Simulation summary

We ran DFT (LDA) on NiAgAu₂In₂ in P3m1 and found that its density of states within about 0.2 eV of the Fermi level is 0.293 states/eV per atom. We ran DFT (LDA) on Pd₃Cd in P6₃/mmc and found that its density of states within about 0.2 eV of the Fermi level is 1.044 states/eV per atom. We ran DFT-PBEsol on TiVGe in I4/mmm and found that its density of states within about 0.2 eV of the Fermi level is 0.577 states/eV per atom. When FeRh₂In in P4/mmm is calculated with WC, the density of states within about 0.2 eV of the Fermi level is 0.819 states/eV per atom, the mean Fermi velocity is 2.320 10⁵ m/s, the spin polarisation near the Fermi level is -68.89 %, the largest spin moment on one atom is 3.107 μB, the magnetocrystalline anisotropy (positive for an easy axis) is -0.150 meV/atom and the magnetocrystalline anisotropy per volume (positive for an easy axis) is -1.647 MJ/m³. When Sc₂TaMn₂ in Cmmm is calculated with BEEF-vdW, the density of states within about 0.2 eV of the Fermi level is 0.982 states/eV per atom, the spin polarisation near the Fermi level is -46.95 % and the largest spin moment on one atom is 1.193 μB. We ran DFT (LDA) on Ag₃AuZn in C2/c and found that its density of states within about 0.2 eV of the Fermi level is 0.288 states/eV per atom. When ScTaP2 in P4/mmm (on the lattice of ScZrP2) is calculated with TPSS, the density of states within about 0.2 eV of the Fermi level is 0.549 states/eV per atom and the mean Fermi velocity is 6.299 10⁵ m/s. When ordered Zr₁.₅Ti₀.₅InC in P3m1 is calculated with DFT (r2SCAN), the density of states within about 0.2 eV of the Fermi level is 0.268 states/eV per atom, the shear modulus (Hill average) is 91.44 GPa, the Young's modulus (Hill average) is 221.4 GPa, the elastic constant C11 is 267.6 GPa, the elastic constant C12 is 65.69 GPa and the elastic constant C13 is 61.23 GPa. We ran vdW-DF-C09 on RhCu₇ in P2/m and found that its density of states within about 0.2 eV of the Fermi level is 0.491 states/eV per atom. We ran optB86b-vdW on YPd₂Mg₃ in P6/mmm (with the lattice vectors of YNi₂Mg₃) and found that its density of states within about 0.2 eV of the Fermi level is 0.563 states/eV per atom. We ran r2SCAN-L on Zr₃Ga₃Al₂ in Pmmm (+1.5% equibiaxial strain in (100)) and found that its density of states within about 0.2 eV of the Fermi level is 0.489 states/eV per atom, its energy relative to the unstrained cell is 3.326 meV/atom and its mean in-plane stress, positive in tension is 2.282 GPa. We ran hybrid DFT (HSE06) on ordered YTa₀.₅Nb₀.₅Pb in P4̄m2 and found that its density of states within about 0.2 eV of the Fermi level is 0.741 states/eV per atom.